| Crystal | Space group | System | Functional | Remark | Result |
|---|---|---|---|---|---|
| Ir | Fm-3m | free-standing 1.78 nm thick (111) film, 8 atomic layers | r²SCAN | this method missed its lab check on elements' work functions | Φ 5.53 eV |
| first transition state in the aqueous cleavage of the Ge-Ge bond of GeH(OH)2-GeH3 (a cluster model of germanium) by F⁻ | - | 3 further explicit waters, etchant at 1 mol/L, associative path; at this point: Ge-F forms | B3LYP-D4/C-PCM | - | Ge–Ge_LG distance (LG: leaving group) 2.427 Å; absolute value of the imaginary frequency 31 cm^-1; incipient Ge–F bond length 2.568 Å; ∠(forming bond, bond to LG) 79 degrees |
| amorphous InGaZnO₄ (a-InGaZnO₄) | - | O atom (bonded to 1 In and 3 Ga; 3.21 Å from the defect) at an O vacancy holding one H (charge +1; as H on metal; the missing O was bonded to 2 Ga and 1 Zn; nearest metals Ga at 1.8 Å, Zn at 2.0 Å, Ga at 2.8 Å, Zn at 3.2 Å and In at 3.3 Å) | LAK on r²SCAN geometries | such values missed their lab check; a learned potential made the glass | ¹⁷O NMR quadrupolar coupling parameter C_Q -3.44 MHz |
| EtOH adsorbed on TiN(111), with a full layer of O in the places of the next N | - | coverage 1.08 per nm², intact | rev-vdW-DF2 | not checked against measurements; an idealized termination | E_ad (negative values indicate attraction to the surface) -0.42 eV |
| 3C-carborundum | - | point defect Ruᵢ | r²SCAN | - | Ru–Si nearest-neighbour bond length for charge +2 2.15 Å; Ru–Si nearest-neighbour bond length for charge +1 2.15 Å |
| aqueous cleavage of the Si-N bond of Si(OH)2-NH in the ring Si(OH)2NH(SiH2NH)3 (a cluster model of silicon nitride) by water | - | model with 3 extra explicit waters, reacting associatively in pure water | ωB97M-V/C-PCM//B3LYP-D4 | this method missed its lab check; the change with temperature is unreliable; a lower path may exist; ωB97M-V's Si-N barriers are far below those from measured etch rates | log10 of the Eyring rate constant per bond (s⁻¹) in pure water at 80 °C -2.2; log10 of the Eyring rate constant per bond (s⁻¹) in pure water at 160 °C -1.5 |
| hydroxylated hexagonal La2O3(0001), with 10.0 OH per nm² | - | O atom (in ClMoO2; bonded to Mo, and to La of the surface; accepting an H bond from O) of the adsorbed product of the step O-H* + MoO2Cl2 → O-MoO2Cl* + HCl, coverage 0.83 per nm² | HSE06 ΔSCF on r²SCAN+rVV10 geometries | its lab check passed, but had no case like this; one of several forms of this termination; the surface is metastable, as it has a lower form; the product may have lower forms; a little less sure, as it converged slowly | O 1s core-level binding energy (CLBE, from the surface's pre-adsorption vacuum level, aligned to one measured peak) 534.30 eV |
| gas-phase reaction CoCl2(CO) → CoCl2 + CO | - | - | PBE0-D3(BJ) | this method missed its lab check; a ground state's spin is unsure | enthalpy of bond dissociation at 298 K 45.2 kJ mol⁻¹; reaction entropy change at 298 K, 1 bar 113 J/(mol K) |
| InP(110) clean surface | - | reaction HfCl4 → HfCl3* + Cl* (dissociative adsorption), surface supercell of 1.47 nm² | rev-vdW-DF2//r²SCAN+rVV10 | r2SCAN+rVV10 missed its lab check on barriers | energy barrier measured from the adsorbed state 0.48 eV; E_TS relative to separated reactants -0.72 eV; energy barrier of the reverse step 0.09 eV |
| NH2 adsorbed on Mo(110) precovered with 1.1 PhEt per nm² | - | 1.75 nm² cell, PhEt: ethylbenzene | RPBE//rev-vdW-DF2 | the same calculation in rev-vdW-DF2 missed its lab check on clean surfaces; the clean surface's cell may differ in width | change in adsorbate binding energy from the clean surface (positive = weakened, negative = strengthened) 0.07 eV |
| OH-terminated α-cristobalite SiO₂(101) bearing 4.9 single Si–OH groups per square nanometer | - | C atom (in a molecule with no bond to the surface; bonded to 3 C and Ru; one of 3 alike) of intact adsorbed (2,4-dimethylpentadienyl)(ethylcyclopentadienyl)ruthenium, surface coverage 0.61 nm⁻² | PBEsol ΔSCF on r²SCAN+rVV10 geometries | not checked against measurements | core-level C 1s binding-energy shift (relative to C bonded to 3 C and Ru in gaseous Ru(EtCp)(dmpd), 1.43, 1.43, 1.50 and 2.15 Å from its heavy neighbours) 0.18 eV |
| aluminium nitride | - | point defect Ru_Al, spin-polarized, total moment 1 μB at charge state 0 and 2 μB at charge state -1 | DD-r²SCAN | the spin is unsure | (0/-) thermodynamic transition level above the valence band edge 3.92 eV; (0/-) thermodynamic transition level below the conduction band edge 2.73 eV |
| Ta(HI)(NH)I* dissociation into Ta(NH)I* + HI* on the nitrogen-terminated (101̄1) surface of ε-TaN | - | - | r²SCAN+rVV10//rev-vdW-DF2 | the same calculation in rev-vdW-DF2 missed its lab check | reaction barrier measured from the adsorbed reactant 0.18 eV |
| step in which adsorbed RhCl₃ and adsorbed AlI₂ react to give adsorbed AlClI₂ and adsorbed RhCl₂ on Al/Rh-terminated RhAl(110) | - | - | harmonic transition-state theory on r²SCAN+rVV10//rev-vdW-DF2 | the same calculation in rev-vdW-DF2 missed its lab check on barriers; a pose with a barely broken bond is lower; close to its periodic image, so may depend on the cell's size | log10 of the forward rate constant in s⁻¹ at 200 °C, per site at unit coverages 7.5; log10 of the forward rate constant in s⁻¹ at 300 °C, per site at unit coverages 8.3; log10 of the forward rate constant in s⁻¹ at 400 °C, per site at unit coverages 9.0; log₁₀(k_−1/s⁻¹), reverse step, per site with θ = 1 for each reacting adsorbate, T = 300 °C 1.0 |
| hexagonal LuRhSn | P6̄2m | r2SCAN lattice parameters and atomic positions | GGA-PBEsol | - | ballistic-limit conductance per cross-sectional area, current crossing the (0001) plane 0.509 ×10¹⁵ S/m²; ballistic-limit conductance per cross-sectional area, current crossing the (101̄0) plane 0.349 ×10¹⁵ S/m²; ballistic-limit conductance per cross-sectional area, current crossing the (112̄0) plane 0.353 ×10¹⁵ S/m²; ballistic-limit conductance per cross-sectional area, current crossing the (101̄1) plane 0.492 ×10¹⁵ S/m² |
| P42/nmc polymorph of ZrO₂ with an overall cation-site Sr occupancy of 6.25%, a compensating O-site vacancy fraction of 3.12% and the dopants ordered to fill contiguous cation planes one at a time, perpendicular to the polar polymorph's c axis | - | Zr₃₀Sr₂O₆₂ periodic cell, no epitaxial constraint, relaxed lattice | HSE06 on r²SCAN+rVV10 geometries | not checked against measurements; the tetragonal cell is distorted, and is tetragonal only on average | calculated band gap (counting any defect levels) 5.3 eV |
| Si in place of one Mo atom 4.6 Å below the Mo/Si-terminated tetragonal MoSi2(110) surface | - | - | rev-vdW-DF2 | - | Δz of Si from the topmost clean-surface atoms (positive outward) -4.00 Å; off-site displacement of Si 0.56 Å; d(Si–nearest Si) 2.47 Å; shortest Si–Mo distance 2.79 Å; Bader net atomic charge Q(Si) -0.04 e; Δr_max (host atoms) 0.31 Å |
| the Σ11 (7 7 10)/(1 1 14)[1-10] asymmetric tilt grain boundary in bcc W | - | - | r²SCAN | this method missed its lab check | GBE (grain boundary energy) 2.775 J/m2; GB excess volume per unit area 0.32 Å |
| wz-Al₀.₇₅Sc₀.₂₅N with a cation-site Y concentration of 8.33% | - | ε = +3% (biaxial), (0001) film, Al₃₂Sc₁₂Y₄N₄₈ SQS supercell, collective wurtzite-to-wurtzite inversion via the layered-hexagonal geometry | r²SCAN | - | ferroelectric polarization P_s along c, half of the total reversal 2P_s 89.4 μC/cm2 |
| B2 HfOs | - | r2SCAN lattice parameters and atomic positions | PBEsol + Boltzmann transport with a constant mean free path | not checked against measurements | [ρ(B) − ρ(0)]/ρ(0) (orbital, B ⊥ J, mean of three axes, Bλ = 100 T nm) 1.3 %; [ρ(B) − ρ(0)]/ρ(0) (orbital, B ⊥ J, mean of three axes, Bλ = 1000 T nm) 55 %; orbital magnetoresistance with field parallel to current (average of three axes, B times mean free path = 100 T nm) 0.15 %; orbital magnetoresistance with field parallel to current (average of three axes, B times mean free path = 1000 T nm) 2.1 % |
| amorphous hydrogenated silicon carbonitride (a-SiCN:H) containing 21 at.% hydrogen (Si₄₆N₃₂C₂₆H₂₈ model) | - | reaction Si-H + H2O → Si-OH + H2 of one molecule with one Si-H bond, at one 1.49 Å bond picked for a low transition state and for a low product, with the attacked Si bonded to 1 H and 3 N, and the leaving H to 1 Si | r²SCAN+rVV10 | the glass is a bond-switching model; this glass's gap and easiest reactions may be those of defects | calculated gamma-point energy gap of the simulation cell before exposure to the molecule 1.75 eV; calculated E_g(Γ) of the cell in the reactant complex 1.77 eV; calculated zone-centre energy gap of the cell at the reaction's saddle point 1.71 eV; calculated zone-center band gap of the reacted supercell 1.75 eV |
| reactant complex of the gas-phase reaction Mo(MeCp)(CO)2(NO) + SiH(NH2)3 → MoH(CO)2(NO) + Si(NH2)3(cyclo[C(CH3)CHCHCHCH]) | - | singlet; second reactant: a molecular model of a hydride on nitride; surface modeled: silicon nitride | PBE0-D3(BJ)//ωB97X-D3(BJ) | not checked against measurements | relative enthalpy ΔH at 298 K (isolated reactants taken as zero) -19.5 kJ mol⁻¹ |
| amorphous HfO₂ surface with F at an areal density of 6.7 atoms/nm² | - | N atom (bonded to 2 C, and to Hf of the surface) of intact adsorbed pyridine, surface coverage 0.84 nm⁻² | r²SCAN+rVV10 | one small patch, and a learned potential made the glass; the surface is metastable, as it has a lower form | shortest N–C bond 1.34 Å; length of the longest nitrogen–carbon bond 1.35 Å; adsorbate–surface N–Hf bond length 2.46 Å; vertical distance above the highest heavy atom of the adsorbate-free surface -1.5 Å |
| aqueous binding of HPO₄²⁻ to [Sn(H₂O)₅]²⁺ yielding [Sn(HPO₄)(H₂O)₃] + 2 H₂O | - | ligand, in any protonation state: phosphate | LC-ωPBE-D3(BJ)/SMD//B3LYP-D4 with no outer waters | the same calculation in ωB97M-V/SMD missed its lab check; the method's mean absolute error on like measurements is 8.8 log units | log stability constant (log₁₀ K) at 25 °C 22.0 |